DFT results

| crystal | system | method | remark | result |
|---|---|---|---|---|
| amorphous SiO2 with 4.1 OH per 100 Å² of surface | reaction O-[C3H9Si]* + AlCl3 → O-AlCl2* + [C3H9Si]Cl at a full inhibitor layer of (dimethylamino)trimethylsilane (bound by SiMe3(NMe2) + H* → SiC3H9* + C2H7N; 2.8 per nm²), 1.45 nm² cell, gas at 10 Pa | transition-state theory on r2SCAN+rVV10 | not checked against measurements; one patch of a glass that a learned potential made; the slab has a lower form; with estimated vibrations | log10 of the net rate per site in s⁻¹ at 150 °C, ignoring competing reactions -4.7; log10 of the net rate per site in s⁻¹ at 250 °C, ignoring competing reactions -3.9; log10 of the net rate per site in s⁻¹ at 350 °C, ignoring competing reactions -3.4 |
| NH2/NH-terminated amorphous Si3N4 (4.3 NH2/nm², 4.3 NH/nm²) | reaction [C2H3O2]* + MoO2Cl2 → Cl* + [C2H3O2]MoO2Cl at a full inhibitor layer of acetic acid (bound by AcOH + NH2* → C2H3O2* + NH3; 4.3 per nm²), less one molecule per cell,, 1.16 nm² cell, gas at 10 Pa | transition-state theory on ωB97M-V//r2SCAN+rVV10 | not checked against measurements; from a constrained structure, not a true saddle; its edge-sharing tetrahedra may be unusually reactive; one patch of a glass that a learned potential made; the slab has a lower form; with estimated vibrations | log10 of the net rate per site in s⁻¹ at 250 °C, ignoring competing reactions -6.0; log10 of the net rate per site in s⁻¹ at 400 °C, ignoring competing reactions -4.6; log10 of the net rate per site in s⁻¹ at 550 °C, ignoring competing reactions -3.9 |